Calculated properties

Within r2SCAN+rVV10, the hcp Ru(0001) / one sheet of graphene / fcc Rh(111) junction (stacking order bottom→top, 13:16:13 surface-cell matching, strains up to 0.8%, each layer's close-packed direction rotated by 14°, then 14°, relative to the one beneath, sheet aligned by its zigzag rows) (remark: an idealized interface; a layer is distorted or partly rebuilt) is found to have an interlayer spacing (between the graphene and the upper Rh) of 2.51 Å and a shortest C-Rh distance (between the graphene and the upper Rh) of 2.15 Å.